Simulation summary

Q: What does r2SCAN+rVV10 give for Cs2Hg3Te4 [P42/mcm] (no spin)?
A: The density is 6.80 g/cm^3 and the cohesive energy (E_coh) is 2.12 eV atom⁻¹.

Task: estimate the vdW-DF-cx result for AsTeCl [P6_3mc].
Answer: density 5.00 g/cm^3

Q: What does r2SCAN+rVV10 give for KRb2CsS4 [P31m]?
A: The density is 2.86 g/cm^3, the energy relative to the most stable decomposition products is 6 meV atom⁻¹ and the cohesive energy (E_coh) is 3.07 eV atom⁻¹.

Q: What does r2SCAN meta-GGA give for HfLaN2 [P4/nmm]?
A: The density is 8.76 g/cm^3, the cohesive energy (E_coh) is 6.63 eV atom⁻¹ and the DOS(EF) is 0.24 per eV per atom.

Task: estimate the r2SCAN meta-GGA result for Co2La2O5 [Pmc2_1].
Answer: density 6.44 g/cm^3, energy relative to the most stable decomposition products 65 meV atom⁻¹ and cohesive energy (E_coh) 6.01 eV atom⁻¹

Task: estimate the r2SCAN meta-GGA result for Ca2Au2Pb [P4/mbm].
Answer: density 9.09 g/cm^3, energy relative to the most stable decomposition products -30 meV atom⁻¹, cohesive energy (E_coh) 3.53 eV atom⁻¹ and DOS(EF) 0.37 per eV per atom

Q: What does GGA-PBE give for UAgRbSe3 [Cmcm]?
A: The density is 6.19 g/cm^3, the energy relative to the most stable decomposition products is -71 meV atom⁻¹, the cohesive energy (E_coh) is 3.94 eV atom⁻¹ and the DOS(EF) is 0.50 per eV per atom.

Task: estimate the r2SCAN meta-GGA result for ZnLi2B2O5 [P2_1].
Answer: density 3.77 g/cm^3, energy relative to the most stable decomposition products 30 meV atom⁻¹ and cohesive energy (E_coh) 5.47 eV atom⁻¹

Task: estimate the r2SCAN+U result for Co2BiF9 [C2].
Answer: density 5.02 g/cm^3 and energy relative to the most stable decomposition products 44 meV atom⁻¹

Q: What does GGA-PBE give for Rh3Er2Si [R-3m] (no spin)?
A: The density is 10.81 g/cm^3 and the DOS(EF) is 0.55 per eV per atom.

Task: estimate the r2SCAN+rVV10 result for UCuCsTe3 [Cmcm].
Answer: density 6.52 g/cm^3, energy relative to the most stable decomposition products -66 meV atom⁻¹ and cohesive energy (E_coh) 4.04 eV atom⁻¹

Task: estimate the r2SCAN+D4 result for ScAu3Cl6 [C2/m].
Answer: density 5.79 g/cm^3 and energy relative to the most stable decomposition products 52 meV atom⁻¹

Q: What does r2SCAN+U give for MnGaO4H2 [Fdd2]?
A: The density is 4.88 g/cm^3.

Q: What does r2SCAN meta-GGA give for η-Fe2C?
A: The density is 7.24 g/cm^3, the energy relative to the most stable decomposition products is 199 meV atom⁻¹, the cohesive energy (E_coh) is 5.45 eV atom⁻¹ and the DOS(EF) is 0.53 per eV per atom.
When Fe2C (phase not stated) is measured, the density is 7.16 g/cm³ (X-ray density).

Task: estimate the r2SCAN meta-GGA result for CaLi3AsTe [Pmc2_1].
Answer: density 3.44 g/cm^3, energy relative to the most stable decomposition products 42 meV atom⁻¹ and cohesive energy (E_coh) 3.17 eV atom⁻¹

Q: What does r2SCAN meta-GGA give for quadruple perovskite V4Cu3CaO12?
A: The density is 5.43 g/cm^3, the energy relative to the most stable decomposition products is 28 meV atom⁻¹, the cohesive energy (E_coh) is 5.53 eV atom⁻¹ and the DOS(EF) is 0.30 per eV per atom.